Simulation summary

According to DFT (LDA), InGaSeTe (P-6m2) (remark: doubtful: it includes the strain energy of another functional's geometry) has a formation enthalpy of -0.36 eV atom⁻¹.
At the PET-OMat-S+D3(BJ) (machine-learned potential) level, Al3InN4 (Cmmm) shows a formation enthalpy of -0.88 eV atom⁻¹.
At the DFT-PBEsol level, HFeSe2 (Cmcm) shows a formation enthalpy of -0.10 eV atom⁻¹.
According to DFT-PBE, Mg2Fe2SnSb (Pnma) has a formation enthalpy of 0.02 eV atom⁻¹.
According to DFT-PBEsol, Na2PO8Br (P3) (remark: doubtful) has a formation enthalpy of -0.92 eV atom⁻¹.
At the DFT-PBEsol level, MgCd2O3 (Cmc2_1) shows a formation enthalpy of -1.58 eV atom⁻¹.
At the PBE+U level, LuEu2Ge3 (Fddd) shows a formation enthalpy of -0.40 eV atom⁻¹.
According to PET-MAD-S 1.6 (machine-learned potential), Ag2CuAl (Pmm2) has a formation enthalpy of -0.02 eV atom⁻¹.
According to MACE-MPA-0 (machine-learned potential), HfZrTaO6 (P-3m1) (P-3m1 order with 0% unlike pairs) has a formation enthalpy of -3.24 eV atom⁻¹.
According to DFT (LDA), V2O5 (I4/mmm) (remark: doubtful: it includes the strain energy of another functional's geometry) has a formation enthalpy of -2.41 eV atom⁻¹. In the lab, V2O5 (Pmmn) shows a formation enthalpy of -373 kcal/mol (298 K).
According to DFT (LDA), ScCu2InO4 (C2/m) (remark: doubtful: it includes the strain energy of another functional's geometry) has a formation enthalpy of -1.96 eV atom⁻¹.
At the MACE-MPA-0 (machine-learned potential) level, H2HgGeO4 (Pmc21) shows a formation enthalpy of -1.14 eV atom⁻¹.